First-principles data

According to PBEsol, body-centered cubic gold has a mean density of states in a window of roughly ±0.2 eV centred on EF of 0.282 states/eV per atom and a mean Fermi speed of 14.01 10⁵ m/s. According to RPBE, MnS2 (manganese disulphide) [#58] (+3% (001) biaxial strain) (remark: doubtful) has a mean density of states in a window of roughly ±0.2 eV centred on EF of 0.283 states/eV per atom.